First-principles data

| compound | symmetry | method | result |
|---|---|---|---|
| MgMnP2O7 | P21/c | r2SCAN+U | P–O nearest-neighbor distance 1.50 Å; Mg–O nearest-neighbor distance 1.96 Å; Mn–O nearest-neighbor distance 2.11 Å |
| Ag3CuSe2 | I4132 | r²SCAN | B0 49 GPa |
| NaBa3Gd3Si6O20 | Ama2 | r²SCAN | 3p orbital population per Si atom (occupied states) 0.9; normalized first moment of the occupied Si 3p projected density of states about the VBM -3.78 eV; 2p orbital population per O atom (occupied states) 5.1; normalized first moment of the occupied O 2p projected density of states about the VBM -2.07 eV |
| Rb2Ba2UO6 | C2/m | r²SCAN | valence-band separation Ev1 − Ev2 0.05 eV |